Crystal; System; Functional; Remark; q_ads (Bader) [e]; ΔΦ_ads [eV]; Largest harmonic frequency of the adsorbed species [1/cm]
SiH4 adsorbed on Ru(0001) precovered with 7.9 O per nm²; 1.02 nm² cell; rev-vdW-DF2; it may split as it lands; 0.20; -0.43; 2185
NH2 on Mo(110) with 1.1 preadsorbed C6H6 per nm²; 1.75 nm² cell; rev-vdW-DF2; -; -0.53; -0.15; 3396